Hg5MgS4Te2 [P3m1, No. 156] / MACE-MPA-0 (machine-learned potential) / average volume per atom: 29.5 A^3/atom